Computed values

We ran DFT-HSE06 on RhCd2Zn3 (space group P4/mmm) and found that its computed band gap E_g is 0.00 eV.